Task: estimate the DFT (r2SCAN) result for an O atom (bonded to 2 Ga and 2 Zn; to 2 Ga and 1 Zn without the defect; 3.94 Å from the defect) at interstitial H (charge -1; as H on metal; nearest metals Zn at 1.6 Å, Zn at 1.9 Å, Zn at 2.6 Å, Zn at 2.8 Å and Zn at 2.9 Å) in amorphous In-Ga-Zn oxide (In:Ga:Zn = 1:1:4) (remark: such values missed their lab check; a learned potential made the glass; usually not the lowest form at this charge; includes a lasting rearrangement of the glass).
Answer: electric quadrupole coupling constant C_Q of the O-17 nucleus 4.73 MHz and asymmetry parameter of the nuclear quadrupole interaction 0.44

Q: What does LAK on r²SCAN geometries give for an O atom (bonded to 1 In and 2 Ga at 1.85 to 2.21 Å) in amorphous multicomponent oxide with In, Ga and Zn cations in a mole ratio of 2:2:1 (pristine structure from quench run 2) (remark: such values missed their lab check; a learned potential made the glass)?
A: The electric quadrupole coupling constant C_Q of the O-17 nucleus is 4.80 MHz.

Q: What does HSE06-D3(BJ)//r²SCAN+rVV10 give for the reaction SiH2Cl2(g) → SiHCl2* + H* (dissociative adsorption) at two bonded surface atoms (bare Ge and bare Ge) on otherwise H-terminated Si(110) (1.25 nm² simulation cell) (remark: not checked against measurements)?
A: The adsorption energy before reaction (negative if bound) is -0.55 eV and the product energy referenced to the separated reactants is -2.01 eV.

Task: estimate the CCSD(T)//ωB97X-D3(BJ) result for the gas-phase dissociative ionization e⁻ + SiMe(SiH3) → Si(SiH3) + CH3⁺ + 2 e⁻ (remark: not checked against measurements).
Answer: 0 K thermochemical threshold energy 12.83 eV

Q: What does transition-state theory on r²SCAN+rVV10 give for the reaction Mo(CO)6 → Mo(CO)5* + CO at a full inhibitor layer of benzotriazole (bound by benzotriazole + OH* → C6H4N3* + H2O; 2.1 per nm²) on OH-terminated amorphous SiO$_{2}$ (4.1 OH nm⁻²) (A = 1.45 nm², P = 10 Pa) (remark: not checked against measurements; one patch of a glass that a learned potential made; the slab has a lower form; with estimated vibrations)?
A: The log10 of the site-normalized net reaction rate in s⁻¹ at 150 °C, with competing channels neglected is -9.0, the log10 of the site-normalized net reaction rate in s⁻¹ at 250 °C, with competing channels neglected is -7.4 and the log10 of the site-normalized net reaction rate in s⁻¹ at 350 °C, with competing channels neglected is -6.2.

Q: What does r²SCAN-D4/SMD//B3LYP-D4 give for the aqueous cleavage of the Ti-N bond of Ti(OH)3-NHTi(OH)3 (a cluster model of the oxidised surface of a nitride of Ti) by NH2OH (by its O) (3 extra explicit H2O, [etchant] = 1 M, incoming ligand coordinates to the metal first) (remark: this method missed its lab check; rough, as its top isn't a saddle; the metal has fewer neighbors than in many solids, so may react far more easily than its film; the metal may hold too few waters; ωB97M-V's barriers on metals are below measured ones; forms with a further bridge, which can be much lower, were left out)?
A: The activation free energy at 25 °C (largest rise from the reactants or any earlier minimum) is 31.7 kJ/mol and the log10(k$_{Eyring}$/s⁻¹) per bond at 25 °C with 1 mol/L etchant is 7.2.

Q: What does harmonic transition-state theory on RPBE//rev-vdW-DF2 give for the reaction CH3OH* → CH3* + OH* on Ru(0001) precovered with 1.9 (EtCp) per nm² (1.59 nm² cell) (remark: a structure isn't fully relaxed)?
A: The log10 k$_{f}$(200 °C) in s⁻¹ is -4.9, the log10 k$_{f}$(300 °C) in s⁻¹ is -1.7, the log10 k$_{f}$(400 °C) in s⁻¹ is 0.6, the log10 k$_{b}$ (s⁻¹ per site, unit coverages) at 300 °C is -2.0 and the log10 γ (reaction probability per gas-phase collision with the surface, no blocking by the layer, 300 °C) is -17.5.

Task: estimate the DD-RSH-CAM result for zirconium-site gold in HfZrO$_{4}$ [P2$_{1}$, No. 4] (ordered alloy) (remark: spin-orbit coupling matters here, and is left out; less sure for a partly filled d or f shell).
Answer: (−3/−2) charge transition level above the VBM 4.08 eV and (−3/−2) charge transition level below the CBM 2.66 eV

Task: estimate the DFT (r2SCAN) result for ZrO$_{2}$:Ge (polar orthorhombic, Pca2_1) with Ge on 3.12% of cation sites and 1.56% of O sites vacant, the vacancies uncompensated (unstressed, a single quasi-random Zr$_{31}$GeO$_{63}$ supercell, uniform P reversal in which polar and spacer layers trade places) (remark: not checked against measurements; the band's highest image may be no saddle).
Answer: polarization switching barrier 44.1 meV per formula unit

Q: What does LAK + Landauer transport give for the Σ31 (651)[-111] symmetric tilt grain boundary in bcc Mo (remark: the same calculation in r2SCAN missed its lab check)?
A: The specific resistance is 0.656 fΩ m², the electron reflection coefficient R (mean) is 42.5 % and the areal Landauer conductance is 0.6478 ×10¹⁵ S/m².

Task: estimate the hybrid DFT (HSE06) result for aluminum-site phosphorus in w-AlN (charge +1, spin 1/2, about Cs symmetry, nucleus: N with 1 P at 1.75 Å and 3 Al at 1.93 to 1.98 Å, 1.75 Å from the atom with the most spin, mean of 2 alike) (remark: this charge is never the stable one).
Answer: smallest-magnitude principal value of the ¹⁴N hyperfine tensor 51.1 MHz, ¹⁴N principal hyperfine coupling constant (middle by magnitude) 51.4 MHz, largest-magnitude principal value of the ¹⁴N hyperfine tensor 64.7 MHz and core spin-polarisation contribution to the ¹⁴N Fermi contact term -3.39 MHz

Q: What does LAK on r²SCAN geometries give for a Ga atom (bonded to 4 O; 3.96 Å from the defect) (the lower in coupling of 2 such) at an O vacancy holding two H (charge 0; as two H on metals; the missing O was bonded to 3 In and 1 Zn; nearest metals In at 2.1 Å, Zn at 2.3 Å, In at 2.5 Å, In at 2.6 Å and Zn at 3.4 Å) in amorphous multicomponent oxide with In, Ga and Zn cations in a mole ratio of 1:1:2 (remark: such values missed their lab check; a learned potential made the glass; includes a lasting rearrangement of the glass)?
A: The ⁷¹Ga NMR quadrupolar coupling parameter C_Q is -15.1 MHz.